DFT results

- CaRh3CuZn (space group No. 187): DFT (r2SCAN) volumetric mass density 8.05 g cm⁻³, formation energy with respect to competing phases 116 meV/atom, atomisation energy per atom 4.22 eV per atom, density of states at the Fermi level 0.76 per eV per atom
- NaSbSe2 (space group No. 15): DFT (r2SCAN) volumetric mass density 4.59 g cm⁻³, formation energy with respect to competing phases -57 meV/atom, atomisation energy per atom 2.93 eV per atom [observed: NaSbSe2 (β, NaCl type, high-temperature modification, Fm-3m): density 4.73 g/cm³ (X-ray density)]